Computed values

Calculations on the Ga vacancy in zinc-blende gallium antimonide (1E20 defects/cc, defect charge -3, free-carrier scattering off) with PBEsol (partly with r2SCAN force constants) + T-matrix and Boltzmann transport (remark: the same calculation in r2SCAN missed its lab check on dopants that give free carriers; the defect's scattering is probably a little low; from a small supercell, whose images affect the defect strongly; the host's gap nearly or wholly closes in this functional; a lower structure may have been missed; this charge state may not be the stable one) yield a mean phonon-defect scattering rate (0.5 THz) of 0.57 ns⁻¹, a mean phonon-defect scattering rate (1 THz) of 16 ns⁻¹, a mean phonon-defect scattering rate (1.5 THz) of 62 ns⁻¹, a mean phonon-defect scattering rate (2 THz) of 67 ns⁻¹ and a mean phonon-defect scattering rate (3 THz) of 140 ns⁻¹.
With binary-encounter-Bethe (BEB) theory on G0W0 levels//ωB97X-D3(BJ), we obtain for gaseous Al(C5Me5) (name: (pentamethylcyclopentadienyl)aluminium) (remark: not checked against measurements) an electron-impact ionization rate coefficient (Maxwellian electrons, kT = 2 eV) of 2e-15 m³/s, an electron-impact ionization rate coefficient (Maxwellian electrons, kT = 3 eV) of 1.1e-14 m³/s, an electron-impact ionization rate coefficient (Maxwellian electrons, kT = 5 eV) of 5.6e-14 m³/s and an electron-impact ionization rate coefficient (Maxwellian electrons, kT = 10 eV) of 2.4e-13 m³/s.
With r2SCAN+rVV10, we obtain for one triplet O2 molecule in vitreous GeSe<sub>2</sub> (energetically preferred site in one glass model, centered 3.42 Å from the nearest atom of the unperturbed network, closest approach O–Se at 3.30 Å, guest at rest) (remark: a learned potential made the glass; the search can miss sites where the gas takes an electron or reacts) a Bader charge of the molecule of -0.06 e, a share of the free molecule's spin that stays on it of 0.99, a bond length in the molecule of 1.227 Å, a largest displacement of an atom of the glass of 0.10 Å and a strain energy of the glass of 0.01 eV.
Calculations on the Si<sub>In</sub>-V<sub>In</sub> associate in CuAu-I ordered In<sub>0.5</sub>Ga<sub>0.5</sub>As (In and Ga in alternate (001) planes (the real alloy is mostly random), charge -2, Cs symmetry, local vibrational mode: the 3rd highest of 3) with DFT (r2SCAN) yield a share of the mode's kinetic energy (on the defect's Si) of 0.81, a share of the mode's kinetic energy (on an As 2.44 Å from the defect's Si, the higher in share of 2 such) of 0.07, a share of the mode's kinetic energy (on an As 2.44 Å from the defect's Si, the lower in share of 2 such) of 0.07 and an angle of the motion from the c axis (for the defect's Si) of 90 degrees.
Calculations on W on Hf's site next to interstitial O in HfZrO4 in Pc (polar orthorhombic phase, Hf and Zr in alternate (001) planes, charge -1, spin 1/2, about C1 symmetry, nucleus: Hf with 7 O at 2.02 to 2.35 Å, 3.66 Å from the atom with the most spin) with hybrid DFT (HSE06) (remark: hardly checked against measurements for such a metal; the isotropic part lacks core polarization) yield a principal ¹⁷⁷Hf hyperfine value (smallest in size) of 7.95 MHz, a principal ¹⁷⁷Hf hyperfine value (middle in size) of 8.12 MHz and a principal ¹⁷⁷Hf hyperfine value (largest in size) of 9.56 MHz.
Calculations on a single Sn adatom at a close-packed step on vicinal Pt(100) with transition-state theory on RPBE with r2SCAN+rVV10's prefactor (remark: the same calculation in r2SCAN+rVV10 missed its lab check on barriers) yield a rate per path of hopping on the terrace (25 °C) of 3.2 s⁻¹, a rate per path of hopping on the terrace (100 °C) of 800 s⁻¹, a rate per path of hopping on the terrace (250 °C) of 420000 s⁻¹ and a rate per path of hopping on the terrace (400 °C) of 1.4e+07 s⁻¹.
Calculations on SiBr<sub>3</sub>CH<sub>3</sub>(ads) → SiBr<sub>3</sub>(ads) + CH<sub>3</sub>(ads) on ScSi(010) (Sc/Si termination, cell axes c < a < b) with harmonic transition-state theory on RPBE//rev-vdW-DF2 (remark: it probably has a faster way to split; only an estimate, as no saddle converged; a reactant or product has no intact minimum) yield a log10 of the backward rate constant in s⁻¹ (300 °C, per site at unit coverages) of 7.8.
Calculations on sphalerite-type Al<sub>0.75</sub>Sc<sub>0.25</sub>N with As on 4.17% of the anion positions (stress-free, Al<sub>36</sub>Sc<sub>12</sub>N<sub>46</sub>As<sub>2</sub> SQS supercell, one configuration) with DFT (PBEsol) (remark: not checked against measurements) yield an energy relative to the wurtzite phase of 100.3 meV per formula unit.